## ZrSr2GeO6 (C2/m)
DFT-PBE results
mass per unit volume: 5.670 g/cm³
mean nearest-neighbour (NN) spacing: 2.082 Å
lattice parameter along the a axis: 9.773 Å
cell length b: 5.646 Å
unit-cell parameter c: 5.663 Å
∠(a, c) of the conventional cell: 125.3 °

## Sr2TiTaO6 (P4/mmm)
DFT (LDA) results
mass per unit volume: 6.866 g/cm³
mean nearest-neighbour (NN) spacing: 2.122 Å
lattice parameter along the a axis: 5.545 Å
unit-cell parameter c: 3.933 Å
average of the 6 shortest interatomic distances from the Ta site: 1.966 Å

## Be3Cd3S5Se (P3m1)
DFT-PBEsol results
mass per unit volume: 4.248 g/cm³
mean nearest-neighbour (NN) spacing: 2.231 Å
lattice parameter along the a axis: 3.775 Å
unit-cell parameter c: 19.12 Å
average of the 4 shortest interatomic distances from the Be site: 2.219 Å

## WOsP4 (Cm)
DFT-PBE results
mass per unit volume: 9.336 g/cm³
mean nearest-neighbour (NN) spacing: 2.267 Å
lattice parameter along the a axis: 10.85 Å
cell length b: 3.389 Å
unit-cell parameter c: 4.819 Å
∠(a, c) of the conventional cell: 90.02 °

## HfAl2BaO6 (I-42m)
DFT-PBEsol results
mass per unit volume: 7.235 g/cm³
mean nearest-neighbour (NN) spacing: 2.016 Å
lattice parameter along the a axis: 5.310 Å
unit-cell parameter c: 7.581 Å

## MnCdS2 (Cm)
DFT-PBEsol results
mass per unit volume: 4.213 g/cm³
mean nearest-neighbour (NN) spacing: 2.417 Å
lattice parameter along the a axis: 13.30 Å
cell length b: 4.028 Å
unit-cell parameter c: 6.920 Å
∠(a, c) of the conventional cell: 100.1 °

## VZr5N6 (C2/m)
DFT-PBEsol results
mass per unit volume: 7.184 g/cm³
mean nearest-neighbour (NN) spacing: 2.214 Å
lattice parameter along the a axis: 10.04 Å
cell length b: 4.514 Å
unit-cell parameter c: 6.353 Å
∠(a, c) of the conventional cell: 108.4 °

## InAuO2 (P3m1)
DFT-PBEsol results
mass per unit volume: 8.647 g/cm³
mean nearest-neighbour (NN) spacing: 2.148 Å
lattice parameter along the a axis: 3.642 Å
unit-cell parameter c: 5.747 Å
average of the 4 shortest interatomic distances from the O site: 2.217 Å

## TiSnSr2O6 (I4/m)
DFT-PBEsol results
mass per unit volume: 5.825 g/cm³
mean nearest-neighbour (NN) spacing: 2.089 Å
lattice parameter along the a axis: 5.577 Å
unit-cell parameter c: 8.024 Å
average of the 6 shortest interatomic distances from the Sn site: 2.053 Å

## SbBN2 (C2/m)
rev-vdW-DF2 results
mass per unit volume: 5.465 g/cm³
mean nearest-neighbour (NN) spacing: 1.718 Å
lattice parameter along the a axis: 14.17 Å
cell length b: 2.873 Å
unit-cell parameter c: 4.829 Å
∠(a, c) of the conventional cell: 96.86 °

## AlGaInP3 (Imm2)
DFT-PBEsol results
mass per unit volume: 3.852 g/cm³
mean nearest-neighbour (NN) spacing: 2.397 Å
lattice parameter along the a axis: 3.946 Å
cell length b: 3.954 Å
unit-cell parameter c: 16.82 Å
average of the 4 shortest interatomic distances from the P site: 2.424 Å

## HgCuCl4 (P-4m2)
PBE+D3(BJ) results
mass per unit volume: 4.395 g/cm³
mean nearest-neighbour (NN) spacing: 2.391 Å
lattice parameter along the a axis: 4.031 Å
unit-cell parameter c: 9.440 Å
average of the 4 shortest interatomic distances from the Cu site: 2.251 Å